Simulation summary

formula, space group, case, functional, remark, isotropic ⁸⁷Sr hyperfine coupling constant [MHz], ⁸⁷Sr anisotropic hyperfine coupling b (A∥ = a + 2b) [MHz]
hexagonal lanthanum(III) oxide, -, "yttrium-on-lanthanum substitution paired with a strontium-on-lanthanum substitution (Y_La–Sr_La), charge 0, spin 1/2, about C1 symmetry, nucleus: Sr with 7 O at 2.42 to 2.88 Å, part of the defect, 2.72 Å from the atom with the most spin", PBEsol on HSE06 geometries, "a lower, rearranged state exists; the isotropic part lacks core polarization", 4.46, 0.26
HfZrO4 (hafnium zirconate), Pc, "strontium-on-hafnium substitution paired with a scandium-on-hafnium substitution (Sr_Hf–Sc_Hf), polar orthorhombic phase, Hf and Zr in alternate (001) planes, charge 0, spin 1/2, about C1 symmetry, nucleus: Sr with 8 O at 2.32 to 3.12 Å, part of the defect, 2.32 Å from the atom with the most spin", r2SCAN on HSE06 geometries, "a lower, rearranged state exists; the isotropic part lacks core polarization", -24.4, -7.66